Calculated properties

crystal  space group  case  functional  remark  result
Ni₅P (023)  C2/m  -  RPBE  -  DFT-RPBE adsorption energy E_ads of C 1.778 eV; RPBE adsorption energy of CH₃ 0.77 eV; RPBE adsorption energy of C relative to that of CH₃ 1.00 eV
FeGaAl (010)  Pmmm  -  RPBE  -  DFT-RPBE adsorption energy E_ads of C 2.11 eV
chalcopyrite lithium indium ditelluride (110)  -  -  RPBE  relaxed again to a volume 9% larger than its try's  DFT-RPBE adsorption energy E_ads of C 5.30 eV
Ni₅Pt₆Ge (123)  Immm  slab: large  RPBE  -  DFT-RPBE adsorption energy E_ads of C 2.13 eV
HfZr2Si2  P4/mbm  -  RPBE  -  DFT-RPBE adsorption energy E_ads of C 0.74 eV
YPdSn (101)  Pnma  -  RPBE  -  DFT-RPBE adsorption energy E_ads of C 2.81 eV; RPBE adsorption energy of CH₃ 0.66 eV; RPBE adsorption energy of C relative to that of CH₃ 2.15 eV
pyrite cobalt disulphide (100)  -  -  RPBE  -  DFT-RPBE adsorption energy E_ads of C 3.163 eV; RPBE adsorption energy of CH₃ 1.15 eV; RPBE adsorption energy of C relative to that of CH₃ 2.01 eV
Ag₂BeSiS₄ (100)  I4̄  -  RPBE  -  DFT-RPBE adsorption energy E_ads of C 3.75 eV